Simulation summary

| formula | symmetry | functional | remark | result |
|---|---|---|---|---|
| tetragonal Ta2Pd | I4/mcm | GGA-PBEsol | - | polycrystalline transverse sound velocity 2.147 km s⁻¹; Θ_D (elastic) 279.9 K |
| B6N2P2SbAs | P1 | GGA-PBEsol | - | polycrystalline transverse sound velocity 4.968 km s⁻¹; Θ_D (elastic) 719.2 K |
| VCrNi8 | P4/m | MACE-MPA-0 (machine-learned potential) | - | polycrystalline transverse sound velocity 3.297 km s⁻¹; Θ_D (elastic) 491.1 K |
| BeCdZn4S2TeSe3 | P1 | MACE-MPA-0+D3(BJ) (machine-learned potential) | - | polycrystalline transverse sound velocity 2.231 km s⁻¹; Θ_D (elastic) 264.6 K |
| Na2Fe2OS2 | I4/mmm | GGA-PBEsol | - | polycrystalline transverse sound velocity 2.907 km s⁻¹; Θ_D (elastic) 387.1 K |
| triclinic LiAgCdSiSe3Te | P1 | SevenNet-l3i5 (machine-learned potential) | - | polycrystalline transverse sound velocity 1.579 km s⁻¹; Θ_D (elastic) 175.9 K |
| monoclinic Al2Ga2GeSb2Te | C2 | HISS+SOC | - | polycrystalline transverse sound velocity 2.744 km s⁻¹; Θ_D (elastic) 300.0 K |
| rhombohedral PbIrF6 | R-3 | GGA-PBEsol | - | polycrystalline transverse sound velocity 1.120 km s⁻¹; Θ_D (elastic) 145.7 K |
| tetragonal La5TiAl2C2 | I4/mmm | GGA-PBEsol | - | polycrystalline transverse sound velocity 2.699 km s⁻¹; Θ_D (elastic) 307.2 K |
| orthorhombic ordered Cd0.25Mg0.75Se0.25Te0.75 | Amm2 | GGA-PBEsol | - | polycrystalline transverse sound velocity 1.733 km s⁻¹; Θ_D (elastic) 183.2 K |
| Li3Nb3Fe2OsSn3 | Imm2 | MACE-MPA-0 (machine-learned potential) | - | polycrystalline transverse sound velocity 2.946 km s⁻¹; Θ_D (elastic) 398.5 K |
| hexagonal AgF2H | P6_3/mmc | GGA-PBEsol | doubtful: two programs disagree under PBEsol | polycrystalline transverse sound velocity 0.761 km s⁻¹; Θ_D (elastic) 107.9 K |
| monoclinic AcLu3O4Se2 | Cm | GGA-PBEsol | - | polycrystalline transverse sound velocity 2.509 km s⁻¹; Θ_D (elastic) 320.3 K; hole effective mass m_h* harmonically averaged over directions 0.742 m_0 |
| orthorhombic ordered Na0.8Li0.2I | Immm | GGA-PBEsol | - | polycrystalline transverse sound velocity 1.597 km s⁻¹; Θ_D (elastic) 167.6 K |
| monoclinic Cu2ZnSnS2TeSe | Cm | MACE-MPA-0 (machine-learned potential) | - | polycrystalline transverse sound velocity 1.939 km s⁻¹; Θ_D (elastic) 226.7 K |
| triclinic YCuMo2O8 | P-1 | GGA-PBEsol | - | polycrystalline transverse sound velocity 2.896 km s⁻¹; Θ_D (elastic) 413.5 K |